{"formula": "tetragonal polymorph of HfO2 (P42/nmc) with cerium replacing 3.12% of the host cations", "case": "zero stress, one Hf31CeO64 special quasirandom structure (SQS)", "xc": "r2SCAN+rVV10", "mean Z* of Ce [e]": 5.31, "mean Z* of Hf [e]": 5.29, "mean Z* of O [e]": -2.65}
{"formula": "t-ZrO2 (space group P42/nmc) with 6.25% Ce placed in adjacent cation planes in turn, the planes perpendicular to b of the polar phase", "case": "unstrained Zr30Ce2O64 supercell", "xc": "r2SCAN+rVV10", "mean Z* of Ce [e]": 5.40, "mean Z* of Zr [e]": 5.48, "mean Z* of O [e]": -2.74}
{"formula": "HfO2:Ce (Pca2₁, Ce on 18.8% of cation sites)", "case": "zero stress, one Hf26Ce6O64 special quasirandom structure (SQS)", "xc": "r2SCAN+rVV10", "mean Z* of Ce [e]": 5.51, "mean Z* of Hf [e]": 5.30, "mean Z* of O [e]": -2.67}
{"formula": "monoclinic Hf0.5Zr0.5O2 (P21/c) alloyed with Ce at 6.25% of the metal sites", "case": "ε_xx = ε_yy = +1% referred to the polar phase's (111) plane, this phase's own lowest-energy orientation, one SQS realization, Hf15Zr15Ce2O64", "xc": "r2SCAN+rVV10", "mean Z* of Ce [e]": 5.61, "mean Z* of Hf [e]": 5.24, "mean Z* of Zr [e]": 5.30, "mean Z* of O [e]": -2.65}
{"formula": "tetragonal polymorph of Hf0.5Zr0.5O2 (P42/nmc) with cerium replacing 37.5% of the host cations", "case": "zero stress, one Ce12Hf10Zr10O64 special quasirandom structure (SQS)", "xc": "r2SCAN+rVV10", "remark": "the tetragonal cell is distorted, and is tetragonal only on average", "mean Z* of Ce [e]": 5.49, "mean Z* of Hf [e]": 5.47, "mean Z* of Zr [e]": 5.61, "mean Z* of O [e]": -2.76}
{"formula": "tetragonal polymorph of ZrO2 (P42/nmc) with cerium replacing 18.8% of the host cations", "case": "zero stress, one Zr26Ce6O64 special quasirandom structure (SQS)", "xc": "r2SCAN+rVV10", "mean Z* of Ce [e]": 5.46, "mean Z* of Zr [e]": 5.54, "mean Z* of O [e]": -2.76}
{"formula": "polar orthorhombic (space group No. 29) ZrO2 with Ce on 12.5% of cation sites, the dopants arranged to fill adjacent cation planes normal to c in turn", "case": "unstrained Zr28Ce4O64 supercell", "xc": "r2SCAN+rVV10", "mean Z* of Ce [e]": 5.55, "mean Z* of Zr [e]": 5.44, "mean Z* of O [e]": -2.73}
{"formula": "tetragonal polymorph of HfO2 (P42/nmc) with cerium replacing 6.25% of the host cations", "case": "ε_xx = ε_yy = +2% referred to the polar phase's (111) plane, this phase's own lowest-energy orientation, one SQS realization, Hf30Ce2O64", "xc": "r2SCAN+rVV10", "remark": "the tetragonal cell is distorted, and is tetragonal only on average", "mean Z* of Ce [e]": 5.38, "mean Z* of Hf [e]": 5.21, "mean Z* of O [e]": -2.61}
{"formula": "orthorhombic Pca2₁ HfO2 with Ce on 12.5% of cation sites, the dopants ordered in consecutive neighbouring cation planes perpendicular to the polar phase's a axis", "case": "unstrained Hf28Ce4O64 supercell", "xc": "r2SCAN+rVV10", "mean Z* of Ce [e]": 5.48, "mean Z* of Hf [e]": 5.27, "mean Z* of O [e]": -2.65}
{"formula": "tetragonal polymorph of Hf0.5Zr0.5O2 (P42/nmc) with cerium replacing 25% of the host cations", "case": "zero stress, one Hf12Zr12Ce8O64 special quasirandom structure (SQS)", "xc": "r2SCAN+rVV10", "remark": "the tetragonal cell is distorted, and is tetragonal only on average", "mean Z* of Ce [e]": 5.45, "mean Z* of Hf [e]": 5.42, "mean Z* of Zr [e]": 5.52, "mean Z* of O [e]": -2.73}
{"formula": "Hf0.5Zr0.5O2:Ce (Pca2₁, Ce on 12.5% of cation sites)", "case": "(111) film, in-plane biaxial strain 0%, a single quasi-random Hf14Zr14Ce4O64 configuration", "xc": "r2SCAN+rVV10", "mean Z* of Ce [e]": 5.53, "mean Z* of Hf [e]": 5.31, "mean Z* of Zr [e]": 5.39, "mean Z* of O [e]": -2.69}